Calculated properties

Formula	System	Functional	Remark	Result
polar orthorhombic (Pca21) Hf0.25Zr0.75O2 with Ca on 3.12% of the cation sites and compensating vacancies on 1.56% of the O sites	stress-free, one quasi-random Zr24Hf7CaO63 cell, uniform polarization reversal through the tetragonal structure	PBEsol	not checked against measurements	activation barrier for ferroelectric switching 36.9 meV per formula unit; ΔE(reversed − initial), same dopant site occupancy 14.5 meV per formula unit; Ps along c (ΔP/2) 49.4 μC cm⁻²
polar orthorhombic (Pca21) ZrO2	(101) film at +2% biaxial strain, uniform polarization reversal through the tetragonal structure	LDA	not checked against measurements	activation barrier for ferroelectric switching 25.4 meV per formula unit; Ps along c (ΔP/2) 50.8 μC cm⁻²
wurtzite AlN with Sr on 4.17% of the cation sites and Ti on 4.17% of the cation sites	stress-free, one quasi-random Al44Sr2Ti2N48 cell, lowest unconstrained path found for polarization reversal in 48 formula units	HSE06 on r2SCAN+rVV10 geometries	not checked against measurements	activation barrier for ferroelectric switching 77.7 meV per formula unit
wurtzite GaN with In on 8.33% of the cation sites	(0001) film at -1% biaxial strain, one quasi-random Ga44In4N48 cell, lowest unconstrained path found for polarization reversal in 48 formula units	r2SCAN	not checked against measurements	activation barrier for ferroelectric switching 117.6 meV per formula unit
wurtzite AlN alloyed with Ga and Lu at 4.17% and 4.17% of the cation sites, respectively	zero external stress, single Al44Ga2Lu2N48 SQS cell, concerted ferroelectric switching via layered hexagonal geometry	LDA	not checked against measurements	activation barrier for ferroelectric switching 196.0 meV per formula unit; ΔE(reversed − initial), same dopant site occupancy 0.8 meV per formula unit; Ps along c (ΔP/2) 133.1 μC cm⁻²
polar o-ZrO2 co-doped on the cation sublattice with Sc (12.5%) and Mo (6.25%)	no applied stress, one quasirandom Zr26Sc4Mo2O64 supercell, single-domain homogeneous reversal by way of the T phase (P4_2/nmc)	LDA	not checked against measurements	activation barrier for ferroelectric switching 23.9 meV per formula unit; ΔE(reversed − initial), same dopant site occupancy 0.7 meV per formula unit; Ps along c (ΔP/2) 53.6 μC cm⁻²
wurtzite-structure Al0.75Sc0.25N with 6.25% cation-site occupancy by silicon and 2.08% charge-compensating metal-site vacancies	uniform switching path through layered-hexagonal, (0001) film, ε_biax = -1%, one quasirandom Al32Sc12Si3N48 cell	r2SCAN	not checked against measurements	activation barrier for ferroelectric switching 357.2 meV per formula unit; ΔE(reversed − initial), same dopant site occupancy -1.1 meV per formula unit; Ps along c (ΔP/2) 122.2 μC cm⁻²
polar o-Hf0.5Zr0.5O2 with 6.25% of the cations replaced by Mg and 3.12% of the O sites left vacant as compensation	(001) film, -2% biaxial strain, Hf15Zr15Mg2O62 SQS cell, homogeneous polarization switching via the tetragonal phase	HSE06 on r2SCAN+rVV10 geometries	not checked against measurements	activation barrier for ferroelectric switching 27.7 meV per formula unit
wurtzite Zn0.67Mg0.33O in which Na replaces 8.33% of the cations and 4.17% of the O sites are left vacant for charge compensation	zero stress, single Zn28Mg16Na4O46 SQS, lowest-energy unconstrained switching path found, 48 f.u. reversed	HSE06 on r2SCAN+rVV10 geometries	not checked against measurements	activation barrier for ferroelectric switching 58.3 meV per formula unit
polar orthorhombic (Pca21) Hf0.75Zr0.25O2 with Ge on 6.25% of the cation sites	stress-free, one quasi-random Hf23Zr7Ge2O64 cell, lowest unconstrained path found for polarization reversal in 32 formula units	r2SCAN	not checked against measurements	activation barrier for ferroelectric switching 27.8 meV per formula unit
wurtzite ZnO with Na on 4.17% of the cation sites and Al on 4.17% of the cation sites	stress-free, one quasi-random Zn44Na2Al2O48 cell, uniform polarization reversal through the layered hexagonal structure	PBEsol	not checked against measurements	activation barrier for ferroelectric switching 108.1 meV per formula unit; ΔE(reversed − initial), same dopant site occupancy 1.5 meV per formula unit; Ps along c (ΔP/2) 85.2 μC cm⁻²
wurtzite AlN alloyed with Zn and Hf at 8.33% and 8.33% of the cation sites, respectively	uniform switching path through layered-hexagonal, (0001) film, ε_biax = -1%, one quasirandom Al40Zn4Hf4N48 cell	r2SCAN	not checked against measurements	activation barrier for ferroelectric switching 433.4 meV per formula unit; ΔE(reversed − initial), same dopant site occupancy 3.5 meV per formula unit; Ps along c (ΔP/2) 130.8 μC cm⁻²
wurtzite GaN with Sb on 16.7% of the cation sites	stress-free, one quasi-random Ga40Sb8N48 cell, lowest unconstrained path found for polarization reversal in 48 formula units	r2SCAN+rVV10	not checked against measurements; may not be the barrier out of the starting state; the saddle is unconfirmed	activation barrier for ferroelectric switching 61.2 meV per formula unit
wurtzite GaN alloyed with Mg and Zr at 16.7% and 16.7% of the cation sites, respectively	(0001) film, εxx = εyy = -2%, single SQS cell (Ga32Mg8Zr8N48), lowest unconstrained switching pathway found, 48 f.u. switched	r2SCAN	not checked against measurements	activation barrier for ferroelectric switching 85.4 meV per formula unit
polar orthorhombic Hf0.5Zr0.5O2 with Ti substituting for 12.5% of the cations	(111) film with εxx = εyy = 0% in the film plane, one Hf14Zr14Ti4O64 SQS supercell, homogeneous reversal via space group Pbcm, O atoms traversing the cation planes	PBEsol	not checked against measurements	activation barrier for ferroelectric switching 121.8 meV per formula unit; ΔE(reversed − initial), same dopant site occupancy 0.5 meV per formula unit; Ps along c (ΔP/2) 69.2 μC cm⁻²
polar o-Hf0.5Zr0.5O2 with 6.25% of the cations replaced by Gd and 1.56% of the O sites left vacant as compensation	(001) film, +2% biaxial strain, Hf15Zr15Gd2O63 SQS cell, homogeneous polarization switching via the tetragonal phase	LDA	not checked against measurements; the tetragonal structure is no minimum here, so the path may pass by others	activation barrier for ferroelectric switching 46.5 meV per formula unit; ΔE(reversed − initial), same dopant site occupancy 17.4 meV per formula unit; Ps along c (ΔP/2) 45.7 μC cm⁻²
ZrO2 (polar orthorhombic, Pca2_1) with Mg on 3.12% of cation sites and O-site vacancies of which 1.56% of O sites are compensating and 1.56% uncompensated	no applied stress, one quasirandom Zr31MgO62 supercell, single-domain homogeneous reversal by way of the T phase (P4_2/nmc)	r2SCAN	not checked against measurements	activation barrier for ferroelectric switching 37.6 meV per formula unit; ΔE(reversed − initial), same dopant site occupancy 16.2 meV per formula unit; Ps along c (ΔP/2) 47.5 μC cm⁻²
polar o-Hf0.5Zr0.5O2 co-doped on the cation sublattice with Al (6.25%) and Ta (6.25%)	(001) film with εxx = εyy = -2% in the film plane, one Hf14Zr14Al2Ta2O64 SQS supercell, homogeneous reversal via space group Pbcm, O atoms traversing the cation planes	PBEsol	not checked against measurements	activation barrier for ferroelectric switching 126.7 meV per formula unit; ΔE(reversed − initial), same dopant site occupancy 1.9 meV per formula unit; Ps along c (ΔP/2) 70.4 μC cm⁻²
polar o-Hf0.5Zr0.5O2 with 12.5% of the cations replaced by Tb and 3.12% of the O sites left vacant as compensation	zero stress, single Hf14Zr14Tb4O62 SQS, lowest-energy unconstrained switching path found, 32 f.u. reversed	r2SCAN	not checked against measurements	activation barrier for ferroelectric switching 66.5 meV per formula unit
wurtzite GaN alloyed with Zn and Si at 8.33% and 8.33% of the cation sites, respectively	(0001) film, εxx = εyy = -2%, single SQS cell (Ga40Zn4Si4N48), lowest unconstrained switching pathway found, 48 f.u. switched	HSE06 on r2SCAN+rVV10 geometries	not checked against measurements	activation barrier for ferroelectric switching 107.6 meV per formula unit
wurtzite AlN alloyed with Mg and Ge at 16.7% and 16.7% of the cation sites, respectively	zero stress, single Al32Mg8Ge8N48 SQS, lowest-energy unconstrained switching path found, 48 f.u. reversed	HSE06 on r2SCAN+rVV10 geometries	not checked against measurements	activation barrier for ferroelectric switching 79.5 meV per formula unit
polar o-ZrO2 co-doped on the cation sublattice with La (9.38%) and V (9.38%)	zero stress, single Zr26La3V3O64 SQS, lowest-energy unconstrained switching path found, 32 f.u. reversed	LDA	not checked against measurements; the polar phase is strongly distorted	activation barrier for ferroelectric switching 18.1 meV per formula unit
polar Pca2₁ Hf0.5Zr0.5O2 with anion-site N at 3.12% and charge-compensating O vacancies at 1.56% of the O sites	(001) film with εxx = εyy = -2% in the film plane, one Hf16Zr16O61N2 SQS supercell, homogeneous reversal via space group Pbcm, O atoms traversing the cation planes	LDA	not checked against measurements	activation barrier for ferroelectric switching 141.8 meV per formula unit; ΔE(reversed − initial), same dopant site occupancy 17.1 meV per formula unit; Ps along c (ΔP/2) 67.5 μC cm⁻²
polar o-Hf0.5Zr0.5O2 co-doped on the cation sublattice with Y (6.25%) and P (6.25%)	zero stress, single Hf14Zr14Y2P2O64 SQS, lowest-energy unconstrained switching path found, 32 f.u. reversed	LDA	not checked against measurements; may be too low	activation barrier for ferroelectric switching 96.6 meV per formula unit